{"formula": "reaction MoCl4(g) + 8 SiH3Cl(g) → MoSi2(s) + 6 SiCl2(g) + 12 H2(g)", "xc": "ωB97M(2) with measured sublimation enthalpies and rev-vdW-DF2's formation energy of the solid", "remark": "the same calculation in ωB97M-V missed its lab check", "reaction enthalpy at 298 K [eV]": 3.61}
{"formula": "Pca2₁ Hf0.5Zr0.5O2 with Ba on 6.25% and Ta on 12.5% of the cation sites", "case": "σ = 0, single SQS configuration, Hf13Zr13Ta4Ba2O64", "xc": "LDA", "remark": "not checked against measurements", "mean optical permittivity": 5.46}
{"formula": "C-doped orthorhombic Pbcn Hf0.5Zr0.5O2 with 6.25% of cation sites doped", "case": "σ = 0, single SQS configuration, Hf15Zr15C2O64", "xc": "r²SCAN+rVV10", "effective coordination number of O": 2.6, "mean bond length of O [Å]": 1.999}
{"formula": "Mo(110) with a (2×1) array of threefold-coordinated O adatoms at a coverage of 0.5 ML", "case": "reaction Hf(NMe2)4 → HfC6H18N3* + C2H6N* (Hf(NMe2)4 = tetrakis(dimethylamido)hafnium), in-plane cell area 1.12 nm²", "xc": "rev-vdW-DF2//r²SCAN+rVV10", "remark": "not checked against measurements", "reaction energy (from the separated reactants to the adsorbed products, with the surface annealed) [eV]": -2.93}
{"formula": "bare Ru(0001) surface", "case": "reaction TiBr4 → TiBr3* + Br*, in-plane cell area 1.01 nm²", "xc": "rev-vdW-DF2//r²SCAN+rVV10", "remark": "not checked against measurements; other bonds change too", "reaction energy (from the separated reactants to the adsorbed products) [eV]": -4.02}
{"formula": "a-SiCN:H with 39 at.% H (modeled as Si36N22C28H54)", "case": "reaction Si-CH3 + NH3 → Si-NH2 + CH4 of one molecule with one Si-CH3 bond, initial state with the molecule beside one typical 1.87 Å bond, which joins the target Si (neighbors: 2 N, 2 C) to the leaving C (neighbors: 3 H, 1 Si, angles to this bond 107°, 111° and 115°)", "xc": "r²SCAN+rVV10", "remark": "the glass is a bond-switching model; other bonds change too", "distance from the attacked Si to the leaving C [Å]": 1.88, "distance from the attacked Si to the molecule's N [Å]": 3.02, "distance from the molecule's N to the transferred H [Å]": 1.02, "distance from the leaving C to the transferred H [Å]": 3.55}
{"formula": "nitrided SiO2 on the polar faces of 4H-SiC", "case": "O atom (bonded to 1 H at 1.03 Å and 1 Si at 1.58 Å with an angle of 126°; bonded to the added H; 1.5 Å into the amorphous SiO2 from the interface at the C face (000-1) of 4H-SiC) at interstitial H (charge -1; 0.7 Å into the amorphous SiO2 from the interface at the C face (000-1) of 4H-SiC) in a stack", "xc": "HSE06 ΔSCF", "remark": "atoms' shifts narrowly missed their lab check; one small model of the interface; the H stays a proton, with its electrons on the stack's own atoms", "core-level O 1s binding-energy shift (relative to the mean line inside the amorphous SiO2 without the defect) [eV]": -2.03}
{"formula": "C + Cd system (two neutral atoms in free space)", "case": "lowest-energy electronic solution found, classical scattering integral over the repulsive part of the pair potential, energy as ECM", "xc": "scalar-relativistic ωB97M-V", "remark": "not checked against measurements", "momentum-transfer cross section (at 100 eV) [Å²]": 2.59, "momentum-transfer cross section (at 300 eV) [Å²]": 1.50, "momentum-transfer cross section (at 1000 eV) [Å²]": 0.735, "momentum-transfer cross section (at 3000 eV) [Å²]": 0.320}
{"formula": "α-cristobalite SiO2(101) surface with 4.9 single silanol groups per nm²", "case": "ordered monolayer of the silanetriol C12H12O3Si (O-H* + R-Si(OH)3 → O-Si(OH)2R* + H2O, R = biphenyl-4-yl), molecular coverage 2.45 nm⁻², 1 per periodic cell", "xc": "r²SCAN+rVV10 on rev-vdW-DF2 geometries", "remark": "not checked against measurements; the silanes aren't cross-linked", "reaction energy per molecule (from the uncoated surface and the gas, negative if favourable) [eV]": -1.44}
{"formula": "a-TiO2 slab with 4.1 surface OH per nm²", "case": "reaction O-H* + MoO2Cl2 → O-MoOCl2(OH)*, A = 1.46 nm², P = 10 Pa", "xc": "transition-state theory on optB88-vdW//r²SCAN+rVV10", "remark": "r2SCAN+rVV10 missed its lab check on sticking probabilities; a lower path may exist; one patch of a glass that a learned potential made; the product can fall back, so it assumes a further step that takes 1 s; with estimated vibrations", "log10 of the net rate per site in s⁻¹, ignoring competing reactions (150 °C)": -1.3, "log10 of the net rate per site in s⁻¹, ignoring competing reactions (250 °C)": -3.1, "log10 of the net rate per site in s⁻¹, ignoring competing reactions (350 °C)": -4.9, "log10 of the net rate per site in s⁻¹, ignoring competing reactions (450 °C)": -6.1}
{"formula": "Re-doped 2H-MoSe2 (P63/mmc) with 2% of Mo sites substituted (3.2×10²⁰ cm⁻³)", "case": "layered bulk, neutral dopants in a periodic supercell, undoped r2SCAN+rVV10 lattice parameters, without SOC", "xc": "TASK on r²SCAN+rVV10 geometries", "remark": "not checked against measurements; its carriers are neither clearly free nor bound; the conduction band edge is ill-defined", "shift on doping of the lowest level into which the conduction band edge splits (majority spin) [eV]": -0.081, "spectral weight of the lowest level into which the conduction band edge splits (majority spin) [%]": 20, "shift on doping of the second-lowest level into which the conduction band edge splits (majority spin) [eV]": -0.021, "spectral weight of the second-lowest level into which the conduction band edge splits (majority spin) [%]": 76}
{"formula": "the reaction Ni(iPr-amd)2* → Ni(CH3CH(CH2)NC(CH3)NCH(CH3)CH3)(iPr-amd)* + H* on Al/Ni-terminated NiAl(110) precovered with 21.9 Ni per nm²", "case": "1.64 nm² cell, iPr-amd: N,N'-diisopropylacetamidinate", "xc": "harmonic transition-state theory on rev-vdW-DF2", "remark": "this method missed its lab check on clean surfaces' barriers; the barrier may be far too high, as the path may not begin at the reactant's lowest pose; may be too fast, as any rise to the separated fragments isn't counted", "log10 of the forward rate constant in s⁻¹ (200 °C)": 4.1, "log10 of the forward rate constant in s⁻¹ (300 °C)": 5.5, "log10 of the forward rate constant in s⁻¹ (400 °C)": 6.4, "log10 of the reaction probability per collision from the gas (300 °C)": 0.0}
{"formula": "SiGe:P (F-43m, N_P = 8.7×10²⁰ cm⁻³, 3.7% of Ge sites)", "case": "non-SOC calculation, ordered alloy host at its undoped r2SCAN lattice constants, periodic neutral impurity array", "xc": "r²SCAN", "remark": "not checked against measurements; the Fermi level is uncertain", "Fermi level above the conduction band edge [eV]": 0.249}
{"formula": "gaseous PO(OH)", "case": "name: hydroxooxophosphorus", "xc": "ωB97M-V without VV10//ωB97X-D3(BJ)", "remark": "not checked against measurements", "mean static electronic polarizability [Å³]": 4.56}
{"formula": "SiH3CH3 adsorbate on Mo3Si(110), Si-terminated", "xc": "detailed balance with unit sticking on r²SCAN+rVV10//rev-vdW-DF2", "remark": "the same calculation in rev-vdW-DF2 missed its lab check on binding energies", "log10 of the desorption rate constant in s⁻¹ (200 °C)": 0.7, "log10 of the desorption rate constant in s⁻¹ (300 °C)": 3.5, "log10 of the desorption rate constant in s⁻¹ (400 °C)": 5.4}
{"formula": "CH3N(CH2)CH2CH2N(CH3)CH3* → CH3N(CH3)CH2CH2NCH3* + CH2* on Ni/Si-terminated NiSi(111)", "xc": "r²SCAN+rVV10//rev-vdW-DF2", "remark": "the same calculation in rev-vdW-DF2 missed its lab check", "activation barrier from the adsorbed reactant [eV]": 0.79}
{"formula": "Fe (elemental iron)", "sg": "Im-3m, no. 229", "case": "shear plane (112), shear direction [-1-11], remaining stresses zero", "xc": "RPBE", "remark": "not checked against measurements; functionals differ widely for this metal", "engineering shear strain at the peak stress [%]": 14}
{"formula": "β-Si3N4(0001) slab terminated by 6.0 NH2 and 6.0 NH per square nanometer of surface", "case": "Cl atom (in Cl3Zr; bonded to Zr; accepting an H bond from N; one of 2 alike) of the adsorbed product of the step N-H* + ZrCl4 → N-ZrCl3* + HCl, at a coverage of 0.67/nm²", "xc": "r²SCAN on r²SCAN+rVV10 geometries", "remark": "the product may have lower forms", "Bader charge of Cl (ground state) [e]": -0.71, "Bader charge of Cl (with the core hole, counting its charge) [e]": 0.03, "adsorbate's gain of Bader electrons with the core hole (which overstates the charge transfer)": 0.25, "range of the initial-state Cl 2p3/2 shifts over the like atoms (highest less lowest) [eV]": 0.20}
{"formula": "Si0.75Ge0.25 (001) 2x1, clean, fully strained to Si, in-plane strain −1.0%", "case": "reaction SiH4(g) → SiH3* + H* (dissociative adsorption) at the two atoms of one dimer (bare Ge and bare Ge), in-plane supercell area 2.36 nm²", "xc": "rev-vdW-DF2//r²SCAN+rVV10", "remark": "not checked against measurements; one random arrangement of the alloy", "adsorption energy before reaction (negative if bound) [eV]": -0.33, "reaction energy (from the separated reactants to the product) [eV]": -1.26}
{"formula": "amorphous Ga2O3 (a-Ga2O3)", "case": "O atom (bonded to 4 Ga; to 3 Ga without the defect; 3.32 Å from the defect) at an O vacancy (charge +2; the missing O was bonded to 3 Ga; nearest metals Ga at 2.2 Å, Ga at 2.3 Å, Ga at 2.7 Å, Ga at 3.3 Å and Ga at 3.8 Å)", "xc": "r²SCAN", "remark": "not checked against measurements; a learned potential made the glass; without the cell's charged background, about 0.2 eV higher per unit of positive charge; with the core hole its sign may differ", "initial-state O 1s binding-energy shift (relative to its element's mean in the defect-free film) [eV]": 0.57, "initial-state O 1s binding-energy shift (relative to the same atom without the defect) [eV]": 0.98}
{"formula": "a-In-Ga-O (cation ratio In:Ga = 1:1)", "case": "In atom (neighbours O at 2.09, 2.14, 2.14, 2.19 and 2.28 Å; nearest metal In at 3.03 Å; 3.03 Å from the defect) at interstitial H (charge +1; as a hydroxyl; nearest metals In at 2.6 Å, In at 2.7 Å, In at 2.7 Å, In at 3.0 Å and Ga at 3.0 Å)", "xc": "r²SCAN", "remark": "not checked against measurements; a learned potential made the glass; includes a lasting rearrangement of the glass; without the cell's charged background, about 0.2 eV higher per unit of positive charge; with the core hole its sign may differ", "initial-state In 1s binding-energy shift (relative to its element's mean in the defect-free film) [eV]": 0.76, "initial-state In 1s binding-energy shift (relative to the same atom without the defect) [eV]": 0.24}
{"formula": "chromium grain-boundary diffusion along the CSL Σ5 (310)[001] symmetric tilt boundary in face-centred cubic gold", "xc": "RPBE", "remark": "the same calculation in r2SCAN missed its lab check", "activation energy including any defect formation (along [1-30]) [eV]": 0.74}
{"formula": "reorganized form of the bare monoclinic HfO2 (001) facet after HBr adsorption to a coverage of 2.8 nm⁻²", "case": "reaction HBr(g) → HBr(surface, split or whole), 1.05 nm² slab cell", "xc": "RPBE//r²SCAN+rVV10", "remark": "not checked against measurements", "mean reaction energy (from zero up to this coverage) [eV]": -1.17, "mean reaction energy (from 0.9 per nm² up to this coverage) [eV]": -0.80}
{"formula": "alpha-AlF3", "sg": "R-3c", "case": "interstitial Ti", "xc": "HSE", "distance from the Ti atom to its nearest neighbour, F (charge +3) [Å]": 1.96, "distance from the Ti atom to its nearest neighbour, F (charge +2) [Å]": 2.09, "distance from the Ti atom to its nearest neighbour, F (charge +1) [Å]": 2.17, "distance from the Ti atom to its nearest neighbour, F (charge 0) [Å]": 2.15, "distance from the Ti atom to its nearest neighbour, F (charge -1) [Å]": 2.07, "distance from the Ti atom to its nearest neighbour, F (charge -2) [Å]": 2.07}
{"formula": "HfO2/SiO2 on Si0.5Ge0.5(001) strained to Si", "case": "Ge atom (bonded to 3 Si at 2.34 to 2.35 Å and 1 Ge at 2.39 Å; 2.0 Å into the Si0.5Ge0.5 from the Si0.5Ge0.5/SiO2 interface at the channel's upper face) in a stack", "xc": "HSE", "remark": "one small model of the interface; the alloy is an ordered stand-in", "intrinsic-atomic-orbital (IAO) charge of Ge (ground state) [e]": -0.23}
{"formula": "Si(100)-(2×1) surface with one OH and one H per dimer and all OH groups aligned on one side of the row", "case": "reaction O-H* + MoO2Cl2 → O-MoO2Cl* + HCl, in-plane cell area 1.18 nm²", "xc": "r²SCAN+rVV10", "H-Cl distance at the transition state (a bond that the reaction forms) [Å]": 1.42, "Mo-O distance at the transition state (a bond that the reaction forms) [Å]": 2.01, "O-H distance at the transition state (a bond that the reaction breaks) [Å]": 1.38, "Mo-Cl distance at the transition state (a bond that the reaction breaks) [Å]": 2.81, "lower bound on the transition state's imaginary frequency [cm-1]": 348, "zero-point correction to the transition-state energy (relative to the separated reactants) [eV]": -0.10}
{"formula": "gaseous Hf(NMe2)2(NEtMe)", "case": "name: bis(dimethylamido)(ethylmethylamido)hafnium", "xc": "binary-encounter-Bethe (BEB) theory on Hartree-Fock orbitals with an ωB97M-V threshold", "remark": "not checked against measurements; Hartree-Fock's electronic state may differ from DFT's", "total electron-impact ionization cross section at 50 eV [Å²]": 28.9, "total electron-impact ionization cross section at 70 eV [Å²]": 30.6, "total electron-impact ionization cross section at 100 eV [Å²]": 29.7, "total electron-impact ionization cross section at 200 eV [Å²]": 23.6, "total electron-impact ionization cross section at 500 eV [Å²]": 13.8, "total electron-impact ionization cross section at 1000 eV [Å²]": 8.37}
{"formula": "dissociation of adsorbed CH3CH2OH into adsorbed CH3CH2O and H on W(110)", "xc": "optB88-vdW//rev-vdW-DF2", "remark": "the same calculation in rev-vdW-DF2 missed its lab check", "activation barrier from the adsorbed reactant [eV]": 0.36, "energy of the transition state relative to the gas-phase reactant [eV]": -0.65}
{"formula": "gas-phase ion-pair formation e⁻ + AlCp → Al⁺ + Cp⁻ + e⁻", "xc": "PBE0-D3(BJ)//ωB97X-D3(BJ)", "remark": "not checked against measurements", "thermochemical threshold energy at 0 K [eV]": 8.33}
{"formula": "wurtzite GaN", "sg": "P63mc", "case": "Al on Ga's site next to a vacancy of Ga, charge -3, atom: Ga with 4 N at 1.85 to 1.99 Å, 3.1 Å from the defect", "xc": "PBEsol ΔSCF on r²SCAN geometries", "remark": "such values missed their lab check, which had only other elements", "core-level Ga 2p binding-energy shift (relative to the perfect crystal) [eV]": -1.38}
{"formula": "the gas-phase ion-pair formation e⁻ + CF3NO → CF2NO⁺ (much stretched) + F⁻ + e⁻", "case": "parent molecule: trifluoronitrosomethane", "xc": "B2GP-PLYP-D3(BJ)//ωB97X-D3(BJ)", "remark": "not checked against measurements; a ground state's spin is unsure; DFT may falsely share the charge between the ion's pieces", "thermochemical threshold energy at 0 K [eV]": 10.40}
{"formula": "wurtzite GaN with 4.17% Li and 8.33% Zr on the cation sublattice", "case": "σ = 0, single SQS configuration, Ga42Zr4Li2N48", "xc": "r²SCAN+rVV10", "remark": "this method missed its lab check", "optical permittivity perpendicular to c": 5.63, "optical permittivity along c": 5.81}